Ni2CuIn (space group I4/mmm), (100) surface, 7.7 Å film; DFT (PBEsol); γ_surf 1.7 J/m2
Ga₂HgSe₂ (space group C2/m, #12), (010) surface, film thickness 3.7 Å; HSE06 hybrid DFT (remark: doubtful: it includes the strain energy of another functional's geometry); γ_surf 0.4 J/m2
MoZr₂Ge₂ (space group P4/mbm, #127), (101) surface, film thickness 9.9 Å; optPBE-vdW (remark: doubtful: it includes the strain energy of another functional's geometry); γ_surf 2.1 J/m2
In₅Y₄Ba (space group P4/mmm, #123), (110) surface, film thickness 5.3 Å; r²SCAN+SOC (remark: doubtful: it includes the strain energy of another functional's geometry); γ_surf 0.8 J/m2
BaSiF₆ (space group R3̄m, #166), (112̄0) surface, film thickness 3.6 Å; PET-MAD-S 1.6 (machine-learned potential); γ_surf 0.4 J/m2
CsAuC2 (space group P4/mmm), (110) surface, 10.0 Å film; PET-MAD-S 1.6 (machine-learned potential); γ_surf 0.2 J/m2
AuCd-type PtNb, (100) surface, film thickness 11.5 Å; PET-OMat-S (machine-learned potential); γ_surf 1.9 J/m2
Zn₂Rh₅Ti (space group I4/mmm, #139), (100) surface, film thickness 5.9 Å; HSE06 hybrid DFT (remark: doubtful: it includes the strain energy of another functional's geometry); γ_surf 2.3 J/m2
TaFePb₂O₆ (space group I4/m, #87), (100) surface, film thickness 5.6 Å; rMS-RPBEl (remark: not the ground state; doubtful: it includes the strain energy of another functional's geometry); γ_surf 0.2 J/m2
2H-Ag, (101̄1) surface, film thickness 4.4 Å; DFT (PBEsol); γ_surf 1.1 J/m2; vs lab value: Ag (Fm-3m): mean surface energy 1.14 J/m² (crystal-vapour)
In₅N₂AsSb₂ (space group Cm, #8), (010) surface, film thickness 8.0 Å; PET-MAD-S 1.6 (machine-learned potential); γ_surf 0.4 J/m2
BiHfMg (space group P4/nmm, #129), (100) surface, film thickness 6.5 Å; PET-OMat-S (machine-learned potential); γ_surf 1.0 J/m2
AuRbSeS₂ (space group C2/c, #15), (100) surface, film thickness 12.1 Å; DFT-LDA (remark: doubtful: it includes the strain energy of another functional's geometry); γ_surf 0.2 J/m2
InPd₂ (space group Pnma, #62), (010) surface, film thickness 10.4 Å; r²SCAN+SOC; γ_surf 1.3 J/m2
Tl2Cu2SnSe4 (space group Fmm2), (110) surface, 16.0 Å film; r²SCAN+SOC (remark: doubtful: it includes the strain energy of another functional's geometry); γ_surf 0.1 J/m2
ZrRuAl (space group P-62m), (10-10) surface, 21.0 Å film; HSE06 hybrid DFT (remark: doubtful: it includes the strain energy of another functional's geometry); γ_surf 1.9 J/m2
IrTiSc (space group P6̄2m, #189), (101̄0) surface, film thickness 3.8 Å; r2SCAN meta-GGA; γ_surf 2.0 J/m2
Mo₃W₂Ta₃ (space group Immm, #71), (100) surface, film thickness 8.0 Å; EAM (force field); γ_surf 2.6 J/m2
Nb3Pd (space group Cmmm), (010) surface, 8.7 Å film; r²SCAN+SOC; γ_surf 2.2 J/m2
Ni₂MgP₂ (space group I4/mmm, #139), (100) surface, film thickness 11.5 Å; MACE-MPA-0 (machine-learned potential); γ_surf 0.9 J/m2
Ti₄SiC₂As (space group P6̄m2, #187), (112̄0) surface, film thickness 6.2 Å; DFT (PBEsol); γ_surf 2.4 J/m2
Sc₂Te₃ (space group R3̄c, #167), (0001) surface, film thickness 9.9 Å; PET-OMat-S+D3(BJ) (machine-learned potential); γ_surf 0.2 J/m2
RuKTeO₆ (space group P312, #149), (112̄0) surface, film thickness 10.4 Å; DFT (PBEsol) (remark: not the ground state; doubtful); γ_surf 0.4 J/m2
fluorite-type FeSi₂, (110) surface, film thickness 9.4 Å; r²SCAN+rVV10 (remark: doubtful: it includes the strain energy of another functional's geometry); γ_surf 1.9 J/m2